When Ag substitutional at the Sn site of freestanding single-layer 1T-SnS₂ is calculated with r2SCAN+rVV10 with spin–orbit coupling (remark: the same atoms are lower as another defect; such values missed their lab check), the transition level above valence band (+2/+1) is -0.60 eV, the transition level below conduction band (+2/+1) is 2.56 eV, the transition level relative to the vacuum level (+2/+1) is -7.71 eV, the transition level above valence band (+1/0) is 0.29 eV, the transition level below conduction band (+1/0) is 1.67 eV and the transition level relative to the vacuum level (+1/0) is -6.82 eV.

When one HF molecule in a-SiO₂ with a low mass density (lowest-energy solute site in one amorphous cell, centred 2.49 Å from the nearest atom of the solute-free host, minimum solute–host separation r(H–O) = 1.59 Å) is calculated with r2SCAN on r2SCAN+rVV10 geometries (remark: not checked against measurements; the glass is a bond-switching model), the solution energy (from the free gas, negative if bound) is -0.41 eV.

We ran B2GP-PLYP-D3(BJ)//ωB97X-D3(BJ) on the gas-phase ion-pair formation e⁻ + PCl2(OSiMe3) → PCl2⁻ + OSiMe3⁺ (rearranged) + e⁻ (remark: not checked against measurements) and found that its thermochemical threshold energy at 0 K is 8.83 eV.

We ran r2SCAN+rVV10 on BF3 adsorbed on chlorinated monoclinic HfO2(-111), with 2.3 terminal Cl and 6.9 bridging Cl per nm² (coverage 0.76 per nm², intact) and found that its deformation energy of the surface is 0.01 eV, its deformation energy of the adsorbate is 0.02 eV, its interaction energy of the deformed adsorbate and surface is -0.36 eV, its nonlocal dispersion term of the adsorption energy is -0.15 eV, its zero-point energy change on adsorption is 0.02 eV and its highest harmonic wavenumber of the adsorbate is 1457 cm-1.

We ran r²SCAN on C at the Σ9 symmetric tilt boundary with GB plane (114) and tilt axis [11̄0] in bcc W (1 solute atom per 0.85 nm²) (remark: not checked against measurements) and found that its free-surface segregation energy from an interstitial site in bulk W (negative if bound) (solute at its most stable site on either fracture surface) is -3.19 eV.

We ran LAK on r2SCAN geometries on a Zn atom (bonded to 5 O at 1.97 to 2.26 Å) in amorphous oxide with a metal composition of In:Ga:Zn = 4:2:3 (undefected host, quenched structure no. 4) (remark: such values missed their lab check; a learned potential made the glass) and found that its quadrupole coupling C_Q of ⁶⁷Zn is 13.8 MHz.

We ran HISS on interstitial C near the interface of SiO2 on the polar faces of 4H-SiC (2.1 Å into the amorphous SiO2 from interface 1, the Si face, (0001), of 4H-SiC against SiO2, bonded to 1 O at charge +2, bonded to 1 H + 1 O + 1 Si at charge -1) (remark: one site in one model; shallow levels aren't counted; the defect moves or rebonds away from this site; its depth differs with its charge) and found that its stable charge with the Fermi level at the VBM of 4H-SiC is 2 e.

When a surface Ru atom (bonded to H, 6 Al and 4 Ru, and to Si of the adsorbate; 0.1 Å above the adsorbate-free surface's top heavy atom) beside reacted SiHCl3 (split into Cl2Si (on Ru), H (on Ru) and Cl (on Al and Ru)) on bare RuAl(110) (coverage 1.00 per nm²) is calculated with RPBE ΔSCF on r2SCAN+rVV10 geometries (remark: its lab check passed, but had no case like this; other products may be lower), the core-level Ru 3d5/2 binding-energy shift (relative to the substrate's own line) is 0.27 eV.

When oxygen vacancy near the a-SiO₂/a-InGaZnO₄ interface (model 2) (distance to interface 2 = 5.7 Å, in a-SiO₂, Si coordination number 2) is calculated with HSE (remark: one site in one model; one charge is only metastable; not converged with the cell's size; this method missed its lab check; includes rebonding), the mass-weighted displacement ΔQ between the charge states (+2/+1) is 14.3 amu^½ Å.

We ran harmonic transition-state theory on rev-vdW-DF2 on the reaction Ti(N(CH3)2)2* + H* → Ti(N(CH3)2)* + HN(CH3)2* on Si-terminated TiSi(210) (axes b < c < a) (remark: this method missed its lab check on barriers; a lower minimum lies just before the saddle; only an estimate, as no saddle converged) and found that its log10 of the forward rate constant in s⁻¹ (200 °C, per site at unit coverages) is -2.7, its log10 of the forward rate constant in s⁻¹ (300 °C, per site at unit coverages) is 0.1 and its log10 of the forward rate constant in s⁻¹ (400 °C, per site at unit coverages) is 2.0.

We ran r²SCAN on substitutional S next to Ni at an interstitial site in elemental silicon (total spin moment of 1 μB in the +1 charge state and 0 μB in the 0 charge state, with a metastable structure in the +1 charge state) (remark: it has rearranged away from the named sites; such energies were too low in their lab check) and found that its vertical emission energy if radiative (electron capture at charge +1) is 0.36 eV, its vertical photoionization energy (electron release from charge 0) is 0.70 eV, its vertical emission energy if radiative (hole capture at charge 0) is 0.08 eV and its vertical photoionization energy (hole release from charge +1) is 0.41 eV.

We ran harmonic transition-state theory on rev-vdW-DF2 on the reaction COOH* → CO* + OH* on Al/Co-terminated CoAl(110) (remark: this method missed its lab check on barriers) and found that its log10 of the forward rate constant in s⁻¹ (200 °C) is 8.6, its log10 of the forward rate constant in s⁻¹ (300 °C) is 9.4, its log10 of the forward rate constant in s⁻¹ (400 °C) is 10.0 and its log10 of the backward rate constant in s⁻¹ (300 °C, per site at unit coverages) is -2.8.

We ran GGA-PBEsol on anatase-type TiO₂ containing 1 oxygen vacancy and 2 Ti-site Dy for every 12 formula units (energetically preferred among sampled configurations, mechanically free, P1 structure) (remark: not checked against measurements; the anatase cell is partly reconstructed; 4f levels left out) and found that its calculated band gap is 2.6 eV.

We ran rev-vdW-DF2 on Ni(iPr-amd)2 adsorbed on Al/Ni-terminated NiAl(110) precovered with 8.5 H per nm² (1.64 nm² cell, iPr-amd: N,N'-diisopropylacetamidinate) and found that its net Bader charge on the adsorbate is -0.34 e, its work function change on adsorption is -1.62 eV and its highest harmonic wavenumber of the adsorbate is 3056 cm-1.

We ran detailed balance with unit sticking on optB88-vdW//rev-vdW-DF2 on cyclo[CH₂CH₂CH₂CH₂CH₂] on Al-terminated θ-CuAl₂(001) (remark: the same calculation in rev-vdW-DF2 missed its lab check on binding energies) and found that its log10 of the desorption rate constant in s⁻¹ (200 °C) is 10.8, its log10 of the desorption rate constant in s⁻¹ (300 °C) is 11.5 and its log10 of the desorption rate constant in s⁻¹ (400 °C) is 12.0.

We ran r²SCAN on o-ZrO₂ (Pca21) with 6.25 cation % Y filled layer by layer into adjacent cation planes stacked along [001] and compensating vacancies at 1.56% of the O positions (stress-free Zr₃₀Y₂O₆₃ supercell, uniform polarization switching through the Pbcm phase, oxygen passing through the cation planes) (remark: the same calculation in r2SCAN+rVV10 missed its lab check; real films switch at far lower fields) and found that its intrinsic coercive field from the path's steepest slope (forward) is 15.4 MV/cm and its intrinsic coercive field from the path's steepest slope (backward) is 15.4 MV/cm.